Calculated properties

a bcc iron(0 0 1) slab (space group No. 229) (d_slab = 5.7 Å) was studied in r2SCAN, where its density of states within about 0.2 eV of the Fermi level equals 0.991 states/eV per atom, its spin polarisation near the Fermi level equals -71.26 % and its largest spin moment on one atom equals 3.175 μB.

Within optB88-vdW, the (100) surface of collapsed tetragonal CaFe2As2 (space group I4/mmm) (7.9 Å film) (remark: doubtful) is found to have a density of states within about 0.2 eV of the Fermi level of 1.091 states/eV per atom.

The (010) surface of NiSb2 (space group Pnnm) (6.3 Å film) was studied in r2SCAN+rVV10, where its density of states within about 0.2 eV of the Fermi level equals 0.832 states/eV per atom.

Within MS2, a MoSi2-type Zr2Cu(1 1 0) slab (d_slab = 9.0 Å) is found to have a density of states within about 0.2 eV of the Fermi level of 1.261 states/eV per atom.